{"formula": "hydroxylated α-cristobalite SiO2(101) (single silanols, 4.9 OH/nm²)", "case": "band of the symmetric Al-C stretch of CH3 bonded to Al (mixed with the rock of CH3 bonded to Al; the higher in wavenumber of 2 such; one mode per cell) at the reacting site after the step O-SiMe3* + Al2Me6 → O-Al2Me5* + SiMe4 (earlier: SiMe3(NMe2) binds at O-H and loses NMe2 as HNMe2), computational cell 1.6 nm² in area", "xc": "rev-vdW-DF2", "remark": "the product may have lower forms", "mean length of the stretching bonds [Å]": 1.976}